Task: estimate the r2SCAN+rVV10+SOC result for As1 Ge3 La1 Rh6 [P$\bar{6}$m2].
Answer: density of states within about 0.4 eV of the Fermi energy 0.376 states/eV per atom

Q: What does MACE-MPA-0 (machine-learned potential) give for the (110) surface of Hf5Zn3 [P4/mmm] (9.0 Å film)?
A: The surface formation energy is 1.66 J/m².

Task: estimate the r²SCAN result for Si replacing As in As2 Ca1 Rb2 Sr1 [P$\bar{4}$m2] (1 in 8).
Answer: substitution energy 2.97 eV

Task: estimate the r²SCAN result for Cd3 S2 Te1(11$\bar{2}$0) [P3m1] (10.7 Å film).
Answer: electron affinity χ 4.12 eV

Q: What does r²SCAN give for As4 Be1 Ge2 Zn1(100) [I$\bar{4}$2m] (5.5 Å film)?
A: The workfunction is 4.74 eV.

Q: What does DFT-LDA give for As1 Ca2 H1(100) [P4/nmm] (6.5 Å film)?
A: The electron affinity χ is 2.22 eV.

Task: estimate the rev-vdW-DF2 result for a neutral Mg antisite on the Zr site in Ag1 Mg1 Pd1 Zr1 [F$\bar{4}$3m] (32-atom cell).
Answer: density of states within about 0.4 eV of the Fermi energy 0.645 states/eV per atom

Q: What does r²SCAN give for As replacing Se (9-fold site) in Ba1 Se3 Ti1 [P3m1] (16.7% As)?
A: The lattice parameter a is 4.589 Å, the c is 7.473 Å, the doped-site bond distance d$_{avg}$, averaged over the 9 nearest neighbours is 3.069 Å and the lattice volume change on a per-atom basis is 0.025 %.

Q: What does HSEsol give for Al1 Au2 Ti5(100) [I4/mmm] (4.0 Å film) (remark: doubtful: it includes the strain energy of another functional's geometry)?
A: The surface formation energy is 1.98 J/m².

Task: estimate the MS-B86bl result for Fe3 Hf2 Sn1(10$\bar{1}$0) [P6$_{3}$/mmc] (8.8 Å film).
Answer: theoretical electronic band gap 0.00 eV

Q: What does WC give for Al1 Ga1 In2 Te4(100) [C2] (17.6 Å film) (remark: doubtful: it includes the strain energy of another functional's geometry)?
A: The surface formation energy is 0.31 J/m².

Q: What does DFT-LDA give for a neutral Ge antisite on the Ni site (next to 2 Ge, 4 Ni and 4 Si) in Ge1 Ni3 Si2 [P2$_{1}$/m] (24-atom cell)?
A: The density of states within about 0.4 eV of the Fermi energy is 0.373 states/eV per atom.

Q: What does HSE give for B1 V1(001) [Pnma] (6.4 Å film)?
A: The density of states within about 0.2 eV of the Fermi energy is 0.435 states/eV per atom.

Task: estimate the GGA-PBEsol result for Se3 Y2 [Fddd].
Answer: theoretical lowest direct band-gap energy E$_{dir}$ 1.173 eV

Q: What does r2SCAN+rVV10 give for the neutral Ca vacancy in Ca2 Mg1 P3 Pt7 [I$\bar{4}$m2] (26-atom cell, from the pure elements)?
A: The ΔE$_{f}$ is 4.22 eV.

Task: estimate the HSE result for As1 B5 P2 Sb2 [C2].
Answer: theoretical lowest direct band-gap energy E$_{dir}$ 2.444 eV and hole eff. mass (directional harmonic avg.) 0.268 m0